DFT results

ZnBeS2 (space group R3m); r2SCAN; volume 17.0 Å³ per atom
Sr2CoPd2Si (space group C2/m), double counting: fixed, bands: pbesol, kelvin: 600; PBEsol+DMFT at 600 K with a fixed double counting; magnetic ions' share of the states at the poorer edge of the gap by DMFT, taken as 0 if there is no gap or a wide band sets it 0.00 %